Simulation summary

LDA run on orthorhombic chromium iodide CrI2 (Cmc2_1, orthorhombic), free-standing 2D crystal, 1-layer-thick film (remark: doubtful: it relaxed to a cell whose proportions differ from the given one's by over 8%) finished: work function φ = 4.23 eV
PBEsol run on tetragonal CuCa2O2Cl2 (I4/mmm, tetragonal) finished: DOS near EF (about ±0.2 eV) = 0.121 states/eV per atom
PET-OMat-S (machine-learned potential) run on LuNi2B2C (I4/mmm), (100) surface, 3.5 Å film finished: E_surf = 2.06 J/m2
PBEsol run on tetragonal WSi2, neutral Si on the W site (SiW), W-rich limit, 27-atom supercell finished: defect formation energy = 5.18 eV